Within r²SCAN, Cu3GeLi2 (R-3m) is found to have a net moment of 0.0 μB per atom.